Calculated properties

According to DFT (r2SCAN), silver-site lithium in Ag1 Ga2 La1 Rh1 (Cmme) (substituted fraction x = 1/6) has a substitution energy of 0.06 eV. At the DFT (LDA) level, arsenic-site silicon (site 3 of 3) in Al7 As5 P2 (Imm2) (substituted fraction x = 1/10) (remark: doubtful: it includes the strain energy of another functional's geometry) shows a substitution energy of 2.27 eV.